* Sc3C2Sb (P63/mmc), V_C^{×}, 36-atom cell: DFT-r2SCAN DOS near EF (about ±0.4 eV) 0.357 states/eV per atom
* Ru2Ca2O7 (I41/amd), Pd_Ru, 1 in 8: DFT-r2SCAN DOS near EF (about ±0.4 eV) 0.628 states/eV per atom
* Hf4ZrSe8Te2 (P3m1), neutral Se vacancy (site 5 of 8), 45-atom cell: rev-vdW-DF2 DOS near EF (about ±0.4 eV) 0.295 states/eV per atom
* Ni6ZnGa8 (R-3), neutral Ga vacancy (6-fold site), 30-atom cell: DFT-PBEsol DOS near EF (about ±0.4 eV) 0.424 states/eV per atom
* Sn4Ga2In5 (C2/m), V_Ga^{×}, 33-atom cell: DFT-PBEsol DOS near EF (about ±0.4 eV) 0.467 states/eV per atom
* 6R-TaSe2: DFT (LDA) DOS near EF (about ±0.4 eV) 0.564 states/eV per atom
* ZrHf3S4Te4 (Pm): r2SCAN+D3(BJ) DOS near EF (about ±0.4 eV) 0.145 states/eV per atom
* Al6NbTi5 (Immm): r2SCAN+SOC DOS near EF (about ±0.4 eV) 0.727 states/eV per atom